First-principles data

SnSi2Ge3 (I-4m2), +2% uniaxial strain along [001] | PBEsol on HSE06 bands+SOC (remark: doubtful) | average electron mobility perpendicular to the stress at 300 K 494.9 cm2/V·s
Al2PAs (P-4m2), +2.4% uniaxial strain along [001] | PBEsol on HSE06 bands+SOC (remark: doubtful) | average electron mobility perpendicular to the stress at 300 K 521.7 cm2/V·s
TiSi3C4 (Amm2) | PBEsol on HSE06 bands+SOC (remark: doubtful) | average electron mobility perpendicular to the stress at 300 K 723.0 cm2/V·s
hexagonal MoTe2, -1% uniaxial strain along [0001] | PBEsol on HSE06 bands+SOC | average electron mobility perpendicular to the stress at 300 K 151.1 cm2/V·s | directionally averaged hole mobility at 300 K 84.94 cm2/V·s | μh along the stress axis at 300 K 51.34 cm2/V·s | 300 K mobility of holes averaged over directions perpendicular to the stress 101.7 cm2/V·s